DFT results

Within rev-vdW-DF2, the band of the bend of OH bonded to Si (mixed with the Si-O stretch of OH bonded to Si; the higher in wavenumber of 2 such; 2 modes per cell) at the reacting site after the step Zn-O-H* + HfCl4 → Zn-O-HfCl3* + HCl (earlier: ZnMe2 binds at O-H and loses Me as CH4, then H2O replaces the grafted group's Me with OH, releasing CH4) on (101) surface of α-cristobalite SiO2 with 4.9 Q³ silanols/nm² (simulation cell of 1.6 nm²) (remark: such values missed their lab check in r2SCAN+rVV10; the product may have lower forms) is found to have an intensity-weighted band center in the harmonic approximation of 953 1/cm.